Calculated properties

## bare Pt(111) surface, reaction Hf(OiPr)4 → C12H27HfO4* + H* (by C-H scission; Hf(OiPr)4 = tetraisopropoxohafnium), surface cell area 1.67 nm²
RPBE//r2SCAN+rVV10 results
remark: r2SCAN+rVV10 missed its lab check on barriers; its electronic state is in doubt
surface reaction barrier starting from the adsorbed state: 0.13 eV
apparent activation energy relative to the separated reactants: 1.26 eV

## bare Cu(111), reaction 2 PC6H6O3* → PC6H6O2* + PC6H5O3* + HO* at a full inhibitor layer of phenylphosphonic acid (bound by PhPO3H2 → PC6H6O3* + ½ H2; 4.7 per nm²), 1.48 nm² cell
RPBE//r2SCAN+rVV10 results
remark: r2SCAN+rVV10 missed its lab check on layers' densities and losses
activation barrier: 3.06 eV